First-principles data

According to HSE12s, ZnYAl₄ in P-3m1 (on the lattice of MgYAl4) has a theoretical band gap of 0.0 eV.
At the PBEsol level, φ-AgIn₂ in I4/mcm (-4.5% biaxial strain in the (110) plane) shows a theoretical band gap of 0.0 eV. Experimentally, unstrained AgIn2 (C16, I4/mcm) has a band gap of 0 eV (a metal, no gap).
At the r²SCAN+SOC level, TaMo₅ in Cmmm (+2% biaxial strain in the (001) plane) shows a theoretical band gap of 0.0 eV.
At the HISS+SOC level, TaZrVN3 in P3 (on the lattice of TaNbVN3) shows a theoretical band gap of 0.0 eV.
According to HSE06, Tl4H3F in I4/mmm has a theoretical band gap of 0.0 eV.
At the DD-RSH-CAM level, ScAlN₂ in Pmmn (+1.5% uniaxial strain along [100]) shows a theoretical band gap of 2.3 eV.
According to LDA, W₂IrCo in P4/mmm has a theoretical band gap of 0.0 eV.
At the CAM-B3LYP level, BaMgTe₂ in P4/mmm shows a theoretical band gap of 2.6 eV.